DFT results

2H-AlN, nearest-neighbor C_N–Li_Al pair, charge 0, spin 1/2, about Cs symmetry, nucleus: N with 4 Al at 1.86 to 1.88 Å, 2.79 Å from the atom with the most spin, mean of 2 alike; DD-PBE0 on HSE06 geometries (remark: this charge is never the stable one); isotropic ¹⁴N hyperfine coupling a 2.28 MHz; axial ¹⁴N hyperfine coupling b (A∥ = a + 2b) 1.57 MHz; quadrupole coupling eQVzz/h of ¹⁴N 0.51 MHz; net spin on the atom (in its Voronoi cell) 0.025 electrons
cubic BN, nearest-neighbor H_i–H_i pair, charge +1, spin 1/2, about C3v symmetry, nucleus: N with 4 B at 1.56 to 1.61 Å and 1 H at 1.68 Å, 1.68 Å from the atom with the most spin, mean of 3 alike; PBEsol on HSE06 geometries (remark: this charge is never the stable one); isotropic ¹⁴N hyperfine coupling a 13.0 MHz; axial ¹⁴N hyperfine coupling b (A∥ = a + 2b) 3.61 MHz; quadrupole coupling eQVzz/h of ¹⁴N -0.56 MHz; net spin on the atom (in its Voronoi cell) 0.060 electrons